According to DFT (r2SCAN), SnCuF₆ [C2/c] has a magnetization M of 0.12 μB per atom. At the r2SCAN+U level, CoCeLi₂F₈ [Cmmm] shows a magnetization M of 0.25 μB per atom. At the DFT (r2SCAN) level, Au₂AgO₄ [I4₁/a] shows a magnetization M of 0.14 μB per atom. According to r2SCAN+U, MnGdGe₂O₇ [Cmme] has a magnetization M of 0.00 μB per atom. At the DFT (r2SCAN) level, Al₄Ni₁₅V [P4/mmm] shows a magnetization M of 0.13 μB per atom. According to DFT (r2SCAN), CuRh₅Ni₆ [Cmmm] has a magnetization M of 0.83 μB per atom. At the DFT (r2SCAN) level, Ag₂P₂O₇ [C2/m] shows a magnetization M of 0.00 μB per atom. According to DFT (r2SCAN), AuCaBa₂ [P4mm] has a magnetization M of 0.00 μB per atom. At the DFT (r2SCAN) level, UNSe [P4/nmm] shows a magnetization M of 0.33 μB per atom. According to DFT (r2SCAN), AlIrFe₂ [F4̄3m] has a magnetization M of 1.38 μB per atom. At the DFT (r2SCAN) level, SrCo2GaN [Cmcm] shows a magnetization M of 0.00 μB per atom. At the DFT (r2SCAN) level, GdPd2Si2 [I4/mmm] shows a magnetization M of 0.00 μB per atom. According to DFT (r2SCAN), Ru₅V₆Ta [Immm] has a magnetization M of 0.17 μB per atom. At the r2SCAN+rVV10 level, FeCoRb₂S₄ [Fddd] shows a magnetization M of 0.12 μB per atom. According to DFT (r2SCAN), Ir₂RuCo [P4/mmm] has a magnetization M of 0.54 μB per atom. According to r2SCAN+U+rVV10, Cs2CuNiCl6 [I4/mmm] has a magnetization M of 0.00 μB per atom. According to DFT (r2SCAN), MoPd12Ga3 [P4/mmm] has a magnetization M of 0.03 μB per atom. At the r2SCAN+rVV10 level, C₁₆H₈Cl₃Cu₂N₄S₄Se₄ [P1̄] shows a magnetization M of 0.00 μB per atom. According to r2SCAN+U, CuBa₂Tl₂O₆ [I4/mmm] has a magnetization M of 0.00 μB per atom. According to DFT (r2SCAN), NiMnP₆ [C2/m] has a magnetization M of 0.12 μB per atom. According to DFT (r2SCAN), KIrCl2F4 [P42/mcm] has a magnetization M of 0.00 μB per atom. According to DFT (r2SCAN), Pd₃GdBa₄O₁₂ [C2/m] has a magnetization M of 0.30 μB per atom. According to r2SCAN+U+rVV10, FeGe₂F₆ [C2/c] has a magnetization M of 0.00 μB per atom. At the r2SCAN+U level, SnNiBi₂O₆ [P2₁/c] shows a magnetization M of 0.00 μB per atom. According to r2SCAN+rVV10, Pa2PuS6 [C2/m] has a magnetization M of 0.67 μB per atom. At the DFT (r2SCAN) level, Al₂Cu₂PdCoTi₂ [P4̄m2] shows a magnetization M of 0.00 μB per atom. At the r2SCAN+rVV10 level, Pd₂NiBa₈ [C2/m] shows a magnetization M of 0.04 μB per atom. At the DFT (r2SCAN) level, GaCoPt₂ [I4/mmm] shows a magnetization M of 0.55 μB per atom. At the DFT (r2SCAN) level, Pt₆Co₅Cr [Immm] shows a magnetization M of 0.73 μB per atom. At the r2SCAN+U level, PuMnF₆ [Fm3̄m] shows a magnetization M of 1.12 μB per atom. At the DFT (r2SCAN) level, Ga₃ZnLa₃ [C2/m] shows a magnetization M of 0.05 μB per atom. At the DFT (r2SCAN) level, IrCs₄O₅ [I4] shows a magnetization M of 0.00 μB per atom.